OFR2 predicts that Pt5AgP [P4/mmm, tetragonal] has a density of electronic states g(E) within roughly 0.2 eV on either side of the Fermi level of 0.729 states/eV per atom.

TM predicts that HfGa2Al [I4/mmm, tetragonal] has a density of electronic states g(E) within roughly 0.2 eV on either side of the Fermi level of 0.280 states/eV per atom and an average Fermi velocity of 7.218 10⁵ m/s.